DFT results

LuHfN₂ (space group R3̄m) by r²SCAN → net magnetic moment μ 0.0 μB/atom
tetragonal perovskite PbTiO₃ by r2SCAN+rVV10 → net magnetic moment μ 0.0 μB/atom